DFT results

formula; system; method; product bond length r(Mg–O) for the newly formed bond [Å]
(101)-oriented alpha-cristobalite SiO2 with a silanol number of 4.9 OH/nm2 (all single silanols); reaction O-H* + Mg(EtCp)2 → O-Mg(EtCp)* + EtCpH (first ligand exchange), computational cell spanning 1.63 nm^2; r²SCAN+rVV10; 1.85